Simulation summary

Formula	Method	Binding energy [eV]	Log10 of the threshold drift in mV	Log10 of the gate leakage in A/cm²	Log10 of the telegraph noise in µV
gate stack of 6 nm HfO$_{2}$ on 1.25 nm SiO$_{2}$ with isolated Zr dopants in the HfO$_{2}$	VASP (PBEsol, Makov-Payne)	0.000	0.724	-5.99	2.60